- BeCu2SnSeS3 (space group P1): HSE (remark: without LO-TO splitting) highest Γ-point phonon frequency 514 cm^-1